Simulation summary

NbAgRb2O4 (space group I-4) by DFT (PBEsol) -> hole effective mass (harmonic mean over directions) 3.736 m₀, highest phonon frequency at q = 0 for the cell used in the calculation 788.5 cm^-1
Al2InScN4 (space group C2/m) by DFT (PBEsol) (remark: doubtful) -> hole effective mass (harmonic mean over directions) 0.529 m₀
Ag2CaSiS4 (space group I222) by optB88-vdW -> hole effective mass (harmonic mean over directions) 0.395 m₀
Ba4P2FBr (space group P2/m) by DFT (PBEsol) (remark: doubtful) -> hole effective mass (harmonic mean over directions) 1.857 m₀
Y4InGaN6 (space group P2/m) by LMBJ (remark: doubtful) -> hole effective mass (harmonic mean over directions) 0.839 m₀
HgSrF4 (space group P4/nmm), 2/2 SL by DFT (r2SCAN) (remark: doubtful: two programs disagree under PBEsol) -> hole effective mass (harmonic mean over directions) 3.119 m₀
ZnMgSi2As4 (space group Pc) by DFT (r2SCAN) -> hole effective mass (harmonic mean over directions) 0.279 m₀
CsRbNa2ZrTiO6 (space group Amm2) by HLE16 (remark: doubtful) -> hole effective mass (harmonic mean over directions) 2.402 m₀
GaPS2Se2 (space group C2) by DFT (r2SCAN) -> hole effective mass (harmonic mean over directions) 0.770 m₀
Bi2Se2ICl (space group Cm) by rVV10 -> hole effective mass (harmonic mean over directions) 0.749 m₀, modulus of rigidity (Hill average) 11.51 GPa, Hill-averaged Young's modulus 29.47 GPa, highest phonon frequency at q = 0 for the cell used in the calculation 183.4 cm^-1, energy relative to the composition-weighted average of BiSeI and BiSeCl in their P63mc forms 8.963 meV atom⁻¹, polycrystalline Poisson's ratio ν (Hill average) 0.280
Rb2TeO2F4 (space group C2/m) by DFT (PBEsol) (remark: doubtful) -> hole effective mass (harmonic mean over directions) 4.362 m₀
Cs2H2FI3 (space group Fmm2) by optB88-vdW -> hole effective mass (harmonic mean over directions) 0.669 m₀
Ga2MgSeSTe2 (space group P1) by DFT-LDA -> hole effective mass (harmonic mean over directions) 0.313 m₀
MgCs2I4 (space group I4/mmm) by LAK -> hole effective mass (harmonic mean over directions) 0.956 m₀
BiSbSTe2 (space group P2/m) by r²SCAN+D3(BJ) -> hole effective mass (harmonic mean over directions) 0.158 m₀, highest phonon frequency at q = 0 for the cell used in the calculation 212.6 cm^-1
ZnAu2SiSe2S2 (space group C2) by optPBE-vdW -> hole effective mass (harmonic mean over directions) 0.821 m₀
YIn2Sc2N5 (space group C2/m) by DFT (PBEsol) -> hole effective mass (harmonic mean over directions) 0.643 m₀, modulus of rigidity (Hill average) 109.0 GPa, Hill-averaged Young's modulus 273.3 GPa, polycrystalline Poisson's ratio ν (Hill average) 0.254, polycrystalline longitudinal elastic wave velocity vl 7.166 km s⁻¹
AlSc2N3 (space group P21/m) by AK13 -> hole effective mass (harmonic mean over directions) 0.476 m₀
Ca2BeO3 (space group Imm2) by WC (remark: doubtful) -> hole effective mass (harmonic mean over directions) 5.127 m₀
Al2Cu2Te2SeS (space group P1) by DFT (PBEsol) -> hole effective mass (harmonic mean over directions) 0.306 m₀, modulus of rigidity (Hill average) 28.76 GPa, Hill-averaged Young's modulus 75.64 GPa, highest phonon frequency at q = 0 for the cell used in the calculation 392.2 cm^-1, energy relative to the composition-weighted average of Cu2Al2SeS3 and Cu2Al2Te3Se in their C2 forms 15.77 meV atom⁻¹, polycrystalline Poisson's ratio ν (Hill average) 0.315
Ba2SrPbSe4 (space group P2/m) by TASK (remark: doubtful) -> hole effective mass (harmonic mean over directions) 0.670 m₀
Be2Si2P3Sb (space group C2) by optB88-vdW -> hole effective mass (harmonic mean over directions) 0.295 m₀
Ba2AgP (space group R-3m) by DFT (PBEsol) -> hole effective mass (harmonic mean over directions) 0.935 m₀, modulus of rigidity (Hill average) 12.39 GPa, Hill-averaged Young's modulus 31.75 GPa, elastic stiffness constant C11 44.00 GPa, elastic stiffness constant C12 14.47 GPa
Mg2PbH6 (space group P4/mmm) by DFT (PBEsol) -> hole effective mass (harmonic mean over directions) 0.965 m₀, modulus of rigidity (Hill average) 19.84 GPa, Hill-averaged Young's modulus 51.89 GPa, elastic stiffness constant C11 77.54 GPa, elastic stiffness constant C12 15.98 GPa